Crystal, Case, Theory, Remark, "ε∞,⊥", out-of-plane optical dielectric constant (parallel to c)
gallium-doped wurtzite Zn₀.₆₇Mg₀.₃₃O (4.17% of the cation sites) with 2.08% compensating cation vacancies, "relaxed lattice parameters and positions (zero stress), one Zn₂₉Mg₁₆Ga₂O₄₈ SQS, no configurational averaging", PBEsol, the same calculation in r2SCAN+rVV10 missed its lab check, 4.04, 4.11
w-Zn₀.₆₇Mg₀.₃₃O with 4.17% Se on the anion sublattice, "relaxed lattice parameters and positions (zero stress), one Zn₃₂Mg₁₆O₄₆Se₂ SQS, no configurational averaging", PBEsol, the same calculation in r2SCAN+rVV10 missed its lab check, 4.32, 4.43